B at the In position in ordered In0.25Al0.75As (P-43m, #215) (ordered alloy, at the chemical-potential limit that minimizes the defect formation energy, μ_B = -0.24 eV and μ_In = -0.78 eV referenced to the elements) was studied in r2SCAN with HSE06 band edges (remark: not checked against measurements), where its formation energy in the 0 charge state with the Fermi level at the valence band maximum equals 1.23 eV and its defect formation energy at mid-gap equals 1.23 eV.
Within HSE06 ΔSCF on r2SCAN geometries, an O atom (neighbours In at 2.08 Å (which has 5 O), In at 2.18 Å (5 O), In at 2.25 Å (4 O), In at 2.37 Å (5 O); 2.96 Å from the defect) at an O vacancy holding one H (charge +1; as H on metal; the missing O was bonded to 2 In and 1 Ga; nearest metals In at 1.8 Å, In at 2.2 Å, Ga at 2.8 Å, In at 3.2 Å and In at 3.6 Å) in amorphous multicomponent oxide with In, Ga and Zn cations in a mole ratio of 10:1:1 (remark: not checked against measurements; a learned potential made the glass; without the cell's charged background, about 0.2 eV higher per unit of positive charge) is found to have an O 1s core-level binding energy shift relative to the O average in the defect-free film of 0.19 eV.
Mg on Ga's site in GaAlSb2 (P-4m2) (an ordered alloy) was studied in DD-RSH-CAM (remark: this method missed its lab check), where its highest thermodynamically stable charge state equals 0.00 e and its lowest thermodynamically stable charge state equals -1 e.
Ge on W's site in amorphous W2N (mean over sites) was studied in RPBE on r2SCAN geometries (remark: not checked against measurements; a learned potential made the glass; sites were chosen for an easy hop of the host's atom), where its defect-pair binding energy with a neighbouring V_W (positive: attractive, negative: repulsive) equals 0.09 eV.
Within HSE06 on r2SCAN geometries, an extra W atom in organosilicate glass (SiCOH), CH2 bridge fraction 25% (charge state +1, E_F at midgap, averaged over the lowest-energy site of each cell) (remark: not checked against measurements; the glass is a bond-switching model) is found to have a solution energy relative to a free W atom of -1.98 eV.
The Ca-vacancy pair (Ca_Y–V_O) in cubic yttrium oxide (Ia-3, #206) (charge -1, on the Y site with 6 O at 2.28 Å, atom: O with 3 Y at 2.21 to 2.30 Å and 1 Ca at 2.37 Å, 2.4 Å from the defect) was studied in DFT (r2SCAN) (remark: leaves out electrons in basins with no nucleus), where its ground-state Bader charge of O equals -1.47 e and its shift in the QTAIM atomic charge of O from its value in the defect-free crystal equals 0.00 e.
Within r2SCAN+rVV10, antipolar orthorhombic (Pbca) HfO2 with Sc on 6.25% of the cation sites and compensating vacancies on 1.56% of the O sites (clamped to the polar phase's (111) plane at +3% biaxial strain, in its own lowest orientation, one quasi-random Hf30Sc2O63 cell) is found to have a volume per cation of 34.20 Å³ and an average in-plane normal stress, (σ_1 + σ_2)/2, tension positive of 11.5 GPa.
CHCHCHCHC* + O* → CCHCHCHC* + OH* on Pt(111) was studied in rev-vdW-DF2 (remark: this method missed its lab check), where its E_act vs. separately adsorbed reactants equals 1.31 eV.
Within rev-vdW-DF2, the band of the O-H stretch of hydrogen-bonded OH bonded to Ga and In (one mode per cell) at the reacting site before the step O-H* + O-SiMe2(NMe2)* → (O)2SiMe2* + HNMe2 (earlier: SiMe2(NMe2)2 binds at O-H and loses NMe2 as HNMe2) on amorphous InGaZnO4 surface with 6.9 OH groups per nm² (1.2 nm² per periodic cell) (remark: not checked against measurements; one small patch, and a learned potential made the glass) is found to have an out-of-plane IR intensity per cell of 780 km/mol.
Ag migration by the vacancy mechanism in Mo3Al (Pm-3n) (on Mo's site, paired with a vacancy of Mo) was studied in DFT (r2SCAN) (remark: this method missed its lab check; an upper bound), where its extrinsic diffusion activation energy (fixed vacancy concentration) equals 2.36 eV.
Within hybrid DFT (HSE06), W at the Al position in w-aluminum nitride (charge +1, spin 1, about C3v symmetry, nucleus: N with 4 Al at 1.91 to 1.99 Å and 1 W at 2.72 Å, 2.72 Å from the atom with the most spin) is found to have a ¹⁴N isotropic hyperfine coupling constant of -0.42 MHz, a dipolar hyperfine coupling T of ¹⁴N (A∥ = A_iso + 2T) of -0.10 MHz, an e²Qq/h (¹⁴N) of 0.99 MHz, a η_EFG of 0.00, a spin-up minus spin-down electron count in the atom's Voronoi cell of 0.009 electrons and a local p-channel spin population (PAW-sphere projection) of -0.003 electrons.
Within DFT (r2SCAN), the fcc Ir(111) / 7 atomic planes of N-terminated rock-salt TaN(111) / fcc Ir(111) junction (listed from the bottom up, matched at 4:3:4 surface cells, strained by up to 0.7%, each crystal's close-packed rows turned from the last one's by 30° then 30°, the two leads aligned) (remark: this method missed its lab check; an idealized interface; a layer is distorted or partly rebuilt; counted to the lower form of the bare face) is found to have a work of adhesion of the interface between the lower Ir and the TaN layer of 2.36 J m-2 and a work of adhesion between the TaN and the upper Ir of 2.36 J m-2.
A Cl atom (bonded to W, and to Rh of the surface; one of 2 alike) of intact adsorbed WCl5 on bare Rh(111) slab (coverage = 1.01/nm2) was studied in RPBE ΔSCF on r2SCAN+rVV10 geometries (remark: not checked against measurements; includes a rearrangement of the slab; may be in another magnetic state; at best metastable, as a reacted form is lower), where its ΔBE(Cl 2p3/2) vs. Cl bonded to H in HCl(g) (adsorbate-free surface work function Φ added) equals -3.83 eV.
a single F atom inserted into amorphous W64B20N16 (one simulation cell, energetically preferred site, three W atoms at 2.10, 2.38 and 2.39 Å, ZPE neglected) was studied in DFT (r2SCAN) (remark: not checked against measurements; a cell of the glass isn't fully settled; a most stable site has a host atom moved to another place, and a lower one may have been missed; a learned potential made the glass), where its solution energy E_sol at the lowest-energy site (per atom, referenced to F2 gas) equals -2.22 eV.
Ru(dmbd)(CO)3 adsorbed on Al-terminated RuAl(100) precovered with 6.2 CH3 per nm² (1.61 nm² cell, dmbd: 2,3-dimethylbutadiene) was studied in r2SCAN+rVV10//rev-vdW-DF2 (remark: the same calculation in rev-vdW-DF2 missed its lab check on clean surfaces; it binds differently on the clean surface), where its adsorption energy penalty vs. the clean surface (positive = weaker binding) equals 0.39 eV.
An In atom (bonded to 4 O at 2.04 to 2.12 Å) in amorphous In-Ga-Zn oxide (In:Ga:Zn = 3:2:1) (defect-free, quenched sample 5) was studied in HSE06 on r2SCAN geometries (remark: such values missed their lab check, which had only other elements; a learned potential made the glass), where its quadrupole coupling constant C_Q of ¹¹⁵In equals -257 MHz.